crystal & space group & functional & result \\
\hline
SrCr10O15 & Cmce & HSE06 & calculated energy gap 0.89 eV \\
Fr$_{3}$La(PO$_{4}$)$_{2}$ & No. 164 & r2SCAN + SOC & valence-band spin splitting 0.00 meV; valence-band linear Rashba/Dresselhaus spin-splitting coefficient 0.00 eV Å; conduction-band spin splitting 0.00 meV; conduction-band spin-splitting coefficient α 0.00 eV Å \\
Yb$_{3}$Ni$_{6}$Si$_{2}$ & No. 229 & r2SCAN & distance between the nearest nickel and silicon atoms 2.37 Å; distance between the nearest ytterbium and nickel atoms 2.80 Å \\
CrSbO$_{4}$ (chromium antimonate) & No. 109 & r2SCAN+U shifted to the HSE06 gap & refractive index perpendicular to the c axis at 589 nm 2.05; real part of the refractive index for E ∥ c at 589 nm 2.20 \\
rhombohedral Na4 Se8 U1 Y3 & R-3m & r2SCAN+rVV10 & total magnetic moment per atom 0.00 Bohr magnetons per atom \\
TmMoO$_{4}$Br & No. 2 & r2SCAN & C44 16.8 GPa; C55 29.0 GPa; C66 19.8 GPa; C14 -0.2 GPa; C15 5.5 GPa; C16 4.9 GPa \\
BaTi$_{2}$O$_{5}$ (barium dititanate) & No. 12 & r2SCAN shifted to the HSE06 gap & static index of refraction (electronic only) 2.18; electronic part of the relative permittivity (ε$_{el}$) 4.75; optical constant n at 589 nm 2.25; long-wavelength refractive-index anisotropy 0.029; birefringence (λ = 589 nm) 0.046; Abbe number V$_{d}$ 22 \\
PbBiInCl$_{6}$ & No. 163 & HSE06 & calculated energy gap 2.89 eV \\